Computed values

According to r2SCAN, Ni2Co3 in R-3m has a reflectance (450 nm) of 63 %, a reflectance (550 nm) of 65 %, a reflectance (633 nm) of 66 % and a reflectance (650 nm) of 67 %.
At the r2SCAN level, Sn3InZn4Ba2 in P-4m2 shows a reflectance (450 nm) of 59 %, a reflectance (550 nm) of 54 %, a reflectance (633 nm) of 51 % and a reflectance (650 nm) of 51 %.
According to r2SCAN, MgLaGe2 in Pnma has a reflectance (450 nm) of 51 %, a reflectance (550 nm) of 46 %, a reflectance (633 nm) of 46 % and a reflectance (650 nm) of 47 %.
At the r2SCAN level, YLa3S4 in Cmmm shows a reflectance (450 nm) of 25 %, a reflectance (550 nm) of 33 %, a reflectance (633 nm) of 65 % and a reflectance (650 nm) of 69 %.
At the r2SCAN level, Au8Ag6Pt in R-3 shows a reflectance (450 nm) of 49 %, a reflectance (550 nm) of 62 %, a reflectance (633 nm) of 69 % and a reflectance (650 nm) of 70 %.
At the r2SCAN level, Sc4TiAu5 in P4/mmm shows a reflectance (450 nm) of 28 %, a reflectance (550 nm) of 35 %, a reflectance (633 nm) of 50 % and a reflectance (650 nm) of 52 %.
According to r2SCAN, TiSc3As4 in Cmmm has a reflectance (450 nm) of 42 %, a reflectance (550 nm) of 43 %, a reflectance (633 nm) of 41 % and a reflectance (650 nm) of 41 %.
At the r2SCAN level, LaYIrGa in Amm2 shows a reflectance (450 nm) of 52 %, a reflectance (550 nm) of 50 %, a reflectance (633 nm) of 55 % and a reflectance (650 nm) of 56 %.
At the r2SCAN level, GaZn2Ag4 in Cmmm shows a reflectance (450 nm) of 66 %, a reflectance (550 nm) of 63 %, a reflectance (633 nm) of 62 % and a reflectance (650 nm) of 64 %.
At the r2SCAN level, Sn3AgSr in I4mm shows a reflectance (450 nm) of 60 %, a reflectance (550 nm) of 58 %, a reflectance (633 nm) of 54 % and a reflectance (650 nm) of 53 %.
According to r2SCAN, AgPdCa2 in P21/m has a reflectance (450 nm) of 49 %, a reflectance (550 nm) of 62 %, a reflectance (633 nm) of 66 % and a reflectance (650 nm) of 67 %.
At the r2SCAN level, Ga3Ir in Cmcm shows a reflectance (450 nm) of 48 %, a reflectance (550 nm) of 50 %, a reflectance (633 nm) of 51 % and a reflectance (650 nm) of 52 %.